Within r²SCAN+rVV10, trigonal Sm2O2S(01-11) with a monoclinic Pt3Si(10-1) overlayer (remark: this method failed a lab check: work of separation) is found to have an interface separation energy of 1.44 J/m^2.
R-3m PdCoO2(01-12) on Pmc21 InGaN2(100) [wurtzite (11-20)] was studied in r²SCAN+rVV10 (remark: this method failed a lab check: work of separation), where its interface separation energy equals 1.87 J/m^2.
Within r²SCAN+rVV10, cubic InAs(110) with a monoclinic Cu2SnS3(010) overlayer is found to have an interface separation energy of 0.68 J/m^2, a minimum distance across the interface d_min of 2.34 Å and an interface dipole potential step ΔV of 0.85 eV.
Within r²SCAN+rVV10, rhombohedral PrAlO3(11-20) with a rhombohedral Ba3W2O9(11-23) overlayer is found to have an interface separation energy of 1.31 J/m^2, a minimum distance across the interface d_min of 1.83 Å and an interface dipole potential step ΔV of -1.15 eV.
cubic RbGeI3(110) with a body-centered tetragonal In(101) overlayer was studied in r²SCAN+rVV10 (remark: this method failed a lab check: work of separation), where its interface separation energy equals 0.25 J/m^2.
hexagonal Ti2AlC(0001) with a rhombohedral HgIn(10-14) overlayer was studied in r²SCAN+rVV10, where its interface separation energy equals 3.06 J/m^2, its minimum distance across the interface d_min equals 2.81 Å and its interfacial contact potential equals -0.61 eV.
Cr(110)/SnO(001) (litharge type) was studied in r²SCAN+rVV10 (remark: this method failed its lab check), where its work of interfacial separation per unit area equals 1.74 J/m^2, its effective work of adhesion min(W_sep, 2γ_metal) equals 1.74 J/m^2 and its contact angle θ equals 116 degrees.
cubic PbTe(111) with a rhombohedral Ge4As2Te7(0001) overlayer was studied in r²SCAN+rVV10, where its interface separation energy equals 0.28 J/m^2, its minimum distance across the interface d_min equals 3.27 Å and its interface dipole potential step ΔV equals 0.05 eV.
Within r²SCAN+rVV10, cubic SrO(100) with a pyrochlore Gd2Ti2O7(100) overlayer is found to have an interface separation energy of 1.23 J/m^2, a minimum distance across the interface d_min of 2.02 Å and an interface dipole potential step ΔV of 3.39 eV.
Within r²SCAN+rVV10, Ni(111) on HfSiO4(100) (zircon structure) (remark: this method failed a lab check: a work of adhesion's change between two substrates) is found to have a work of interfacial separation per unit area of 1.07 J/m^2, an effective work of adhesion min(W_sep, 2γ_metal) of 1.07 J/m^2 and a contact angle θ of 125 degrees.
Within r²SCAN+rVV10, Pm-3m Sr3SnO(100) on P63/mmc Ta2GaC(0001) is found to have an interface separation energy of 2.07 J/m^2, a minimum distance across the interface d_min of 2.91 Å and an interfacial contact potential of -1.85 eV.
Within r²SCAN+rVV10, orthorhombic Ca2Ge(001) with a rutile CoF2(100) overlayer is found to have an interface separation energy of 2.00 J/m^2, a minimum distance across the interface d_min of 2.13 Å and an interface dipole potential step ΔV of 2.59 eV.